{"compound": "InGa₅P₃As₃", "space_group": "#8", "system": "(001)-plane biaxial strain: -2.25%, cell clamped out of plane", "method": "GGA-PBEsol", "⟨dNN⟩ [Å]": 2.366, "minimum first-shell distance around P [Å]": 2.314, "distance from P to its farthest first-shell neighbor [Å]": 2.488}